Calculated properties

When CH2CH* on the Mo/N-terminated β-Mo2N(001) surface is calculated with rev-vdW-DF2, the q_ads (Bader) is -0.91 e, the ΔΦ_ads at an area of 1.08 nm² per adsorbate is -0.06 eV and the highest adsorbate normal-mode frequency (harmonic approximation) is 2848 cm^-1.
We ran r2SCAN+rVV10 on Ta(NMe2)5 adsorbed on fluorinated monoclinic ZrO2(-111), with 18.0 F per nm² (coverage 0.75 per nm², intact) (remark: the surface is metastable, as it has a lower form; a bond of the surface opens) and found that its adsorbate net charge from Bader analysis is 0.54 e and its vacuum level shift upon adsorption is -3.24 eV.
When BH2 adsorbed on the Ir(211) surface is calculated with rev-vdW-DF2 (remark: some starts fell apart, so it may be short-lived), the q_ads (Bader) is 0.12 e, the ΔΦ_ads at an area of 1.09 nm² per adsorbate is -0.14 eV and the highest adsorbate normal-mode frequency (harmonic approximation) is 1727 cm^-1.
We ran r2SCAN+rVV10 on ZrCp(NMe2)3 adsorbed on Si(111), with one CH3 on each top Si atom (coverage 0.87 per nm², intact) and found that its adsorbate net charge from Bader analysis is 0.00 e and its vacuum level shift upon adsorption is -0.03 eV.
When Si2Cl6 adsorbed on amorphous Si3N4 with 4.3 NH2 and 4.3 NH per nm² (coverage 0.86 per nm², intact) is calculated with r2SCAN+rVV10 (remark: one small patch, and a learned potential made the glass; the surface is metastable, as it has a lower form), the adsorbate net charge from Bader analysis is -0.07 e and the vacuum level shift upon adsorption is 1.59 eV.
When MeCHO adsorbed on α-cristobalite SiO2(101) with 2.4 OSiMe3 and 2.4 OH per nm² (coverage 0.61 per nm², intact) is calculated with r2SCAN+rVV10 (remark: distant slab atoms move, so it may depend on the cell's size; one of several forms of this termination; at best metastable, as a reacted form is lower in r2SCAN+rVV10), the adsorbate net charge from Bader analysis is 0.03 e and the vacuum level shift upon adsorption is -0.21 eV.
We ran rev-vdW-DF2 on CNH adsorbed on the Ru(0001) surface and found that its q_ads (Bader) is -0.57 e, its ΔΦ_ads at an area of 1.02 nm² per adsorbate is -0.17 eV and its highest adsorbate normal-mode frequency (harmonic approximation) is 3328 cm^-1.
When CCHCHCC adsorbed on the Mo(321) surface is calculated with rev-vdW-DF2, the q_ads (Bader) is -2.34 e, the ΔΦ_ads at an area of 1.11 nm² per adsorbate is -0.09 eV and the highest adsorbate normal-mode frequency (harmonic approximation) is 3026 cm^-1.
We ran r2SCAN+rVV10 on EtSH adsorbed on hydroxylated α-Al2O3(0001), with 15.3 bridging OH per nm² (coverage 0.73 per nm², intact) and found that its adsorbate net charge from Bader analysis is 0.00 e and its vacuum level shift upon adsorption is 0.50 eV.
We ran rev-vdW-DF2 on CHCHCCCH adsorbed on Co/Si-terminated CoSi(100) precovered with 16.2 Si per nm² (1.17 nm² cell) (remark: the surface itself rearranges; the layer rearranges into a lower form than its reference; an adsorbed state may be short-lived; the layer is metastable) and found that its q_ads (Bader) is -2.01 e, its adsorption-induced work function change is -0.07 eV and its highest adsorbate normal-mode frequency (harmonic approximation) is 3062 cm^-1.
When Hf(OiPr)4 adsorbed on hydroxylated monoclinic HfO2(-111), with 2.3 terminal OH and 2.3 bridging OH per nm² (coverage 0.57 per nm², intact) is calculated with r2SCAN+rVV10, the adsorbate net charge from Bader analysis is 0.04 e and the vacuum level shift upon adsorption is -0.50 eV.
When Ti(HN(CH3)2)(NH2)/TiN(100) (N/Ti-terminated) is calculated with rev-vdW-DF2, the q_ads (Bader) is 0.45 e, the ΔΦ_ads at an area of 1.07 nm² per adsorbate is -0.87 eV and the highest adsorbate normal-mode frequency (harmonic approximation) is 3423 cm^-1.
When BuSH adsorbed on diamond(100)-(2×1), with one H on each dimer atom (coverage 0.99 per nm², intact) is calculated with r2SCAN+rVV10, the adsorbate net charge from Bader analysis is -0.01 e and the vacuum level shift upon adsorption is 0.18 eV.
When CH3NHCHC adsorbed on the Ni(111) surface is calculated with rev-vdW-DF2, the q_ads (Bader) is -0.40 e, the ΔΦ_ads at an area of 0.85 nm² per adsorbate is -1.15 eV and the highest adsorbate normal-mode frequency (harmonic approximation) is 3311 cm^-1.
When CH3CHCHC/NiAl(110) with mixed Al/Ni termination is calculated with rev-vdW-DF2, the q_ads (Bader) is -1.30 e, the ΔΦ_ads at an area of 0.94 nm² per adsorbate is -0.63 eV and the highest adsorbate normal-mode frequency (harmonic approximation) is 3012 cm^-1.
When H2S adsorbed on AlN(10-10), with one F on each top Al and one H on each top N (coverage 1.08 per nm², intact) is calculated with r2SCAN+rVV10, the adsorbate net charge from Bader analysis is 0.05 e and the vacuum level shift upon adsorption is -0.21 eV.
When adsorbed SiH3SiH2SiH2 on the Ni-terminated (100) surface of δ-Ni2Si (axis convention b < a < c) is calculated with rev-vdW-DF2 (remark: an adsorbate has partly split), the q_ads (Bader) is 0.34 e, the ΔΦ_ads at an area of 1.05 nm² per adsorbate is -0.05 eV and the highest adsorbate normal-mode frequency (harmonic approximation) is 2137 cm^-1.
When MeSO3H adsorbed on hydroxylated anatase TiO2(001), with 4.7 terminal OH per nm² (coverage 0.78 per nm², intact) is calculated with r2SCAN+rVV10 (remark: the real surface's reconstruction is left out; at best metastable, as a reacted form is lower in r2SCAN+rVV10), the adsorbate net charge from Bader analysis is -0.01 e and the vacuum level shift upon adsorption is 0.30 eV.
We ran rev-vdW-DF2 on CHCHCCCHCH on the silicon-terminated IrSi(011) surface, Miller index referred to axes b < a < c and found that its q_ads (Bader) is -2.08 e, its ΔΦ_ads at an area of 1.57 nm² per adsorbate is -0.30 eV and its highest adsorbate normal-mode frequency (harmonic approximation) is 3064 cm^-1.
When HCl over hydroxylated h-La2O3(0001) (hexagonal, 10.0 OH per nm²) (coverage 0.83 per nm², intact) is calculated with r2SCAN+rVV10 (remark: one of several forms of this termination; the surface is metastable, as it has a lower form; at best metastable, as a reacted form is lower in r2SCAN+rVV10), the adsorbate net charge from Bader analysis is -0.01 e and the vacuum level shift upon adsorption is -0.21 eV.
We ran rev-vdW-DF2 on CHCHCHC(C)C/NiSi(111) with mixed Ni/Si termination and found that its q_ads (Bader) is -3.65 e, its ΔΦ_ads at an area of 1.16 nm² per adsorbate is -0.35 eV and its highest adsorbate normal-mode frequency (harmonic approximation) is 3022 cm^-1.
We ran r2SCAN+rVV10 on H2 adsorbed on bare Rh(111) (coverage 1.01 per nm², intact) (remark: partly dissociated, with a bond stretched by over 18%; at best metastable, as a reacted form is lower in r2SCAN+rVV10) and found that its adsorbate net charge from Bader analysis is 0.01 e and its work function change upon adsorption is -0.18 eV.
When AlH(CH3)2I adsorbed on Al-terminated Al3Ti(110) is calculated with rev-vdW-DF2 (remark: a bond is so stretched that an adsorbate may be little more than its pieces; some starts fell apart, so it may be short-lived), the q_ads (Bader) is -1.10 e, the ΔΦ_ads at an area of 1.4 nm² per adsorbate is 0.12 eV and the highest adsorbate normal-mode frequency (harmonic approximation) is 2996 cm^-1.
We ran rev-vdW-DF2 on SiF2I adsorbed on Si-terminated hexagonal MoSi2(10-11) and found that its q_ads (Bader) is -0.38 e, its ΔΦ_ads at an area of 1.07 nm² per adsorbate is 0.27 eV and its highest adsorbate normal-mode frequency (harmonic approximation) is 831 cm^-1.
When HfBr4 adsorbed on OH-terminated 4H-SiC(0001), with one OH on each top Si atom (coverage 1.02 per nm², intact) is calculated with r2SCAN+rVV10 (remark: an idealized termination), the adsorbate net charge from Bader analysis is 0.02 e and the vacuum level shift upon adsorption is 1.97 eV.
We ran rev-vdW-DF2 on SiOH adsorbed on Si-terminated tetragonal WSi2(112) and found that its q_ads (Bader) is 0.01 e, its ΔΦ_ads at an area of 1.24 nm² per adsorbate is 0.04 eV and its highest adsorbate normal-mode frequency (harmonic approximation) is 3633 cm^-1.
When CH3CH2CH2 adsorbed on Al-terminated theta-CuAl2(001) is calculated with rev-vdW-DF2, the q_ads (Bader) is -0.72 e, the ΔΦ_ads at an area of 1.46 nm² per adsorbate is 0.04 eV and the highest adsorbate normal-mode frequency (harmonic approximation) is 2999 cm^-1.
We ran rev-vdW-DF2 on SiBr2I adsorbed on Si-terminated TiSi(210) (axes b < c < a) (remark: some starts fell apart, so it may be short-lived) and found that its q_ads (Bader) is -0.72 e, its ΔΦ_ads at an area of 0.97 nm² per adsorbate is 0.43 eV and its highest adsorbate normal-mode frequency (harmonic approximation) is 385 cm^-1.
When SiH2CH3 adsorbed on Si-terminated Mo3Si(110) is calculated with rev-vdW-DF2, the q_ads (Bader) is -0.24 e, the ΔΦ_ads at an area of 1.35 nm² per adsorbate is -0.45 eV and the highest adsorbate normal-mode frequency (harmonic approximation) is 3043 cm^-1.
We ran r2SCAN+rVV10 on GaEt3 adsorbed on hydroxylated bixbyite In2O3(111), with 3.4 bridging OH per nm² (coverage 0.56 per nm², intact) (remark: at best metastable, as a reacted form is lower in r2SCAN+rVV10) and found that its adsorbate net charge from Bader analysis is -0.07 e and its vacuum level shift upon adsorption is 0.35 eV.
When SiClOC(CH3)(CHC(CH3)(O)) adsorbed on Sc/Si-terminated ScSi(010) (axes c < a < b) is calculated with rev-vdW-DF2 (remark: the program warned about an electronic state), the q_ads (Bader) is -1.89 e, the ΔΦ_ads at an area of 1.16 nm² per adsorbate is 0.55 eV and the highest adsorbate normal-mode frequency (harmonic approximation) is 3071 cm^-1.
We ran r2SCAN+rVV10 on adsorbed MoO2Cl2 on bare Co(0001) (coverage 1.19 per nm², intact) (remark: partly dissociated, with a bond stretched by over 18%; at best metastable, as a reacted form is lower in r2SCAN+rVV10) and found that its adsorbate net charge from Bader analysis is -1.25 e, its work function change upon adsorption is 0.33 eV and its adsorbate spin magnetic moment from Hirshfeld partitioning (absolute value) is 0.48 Bohr magnetons.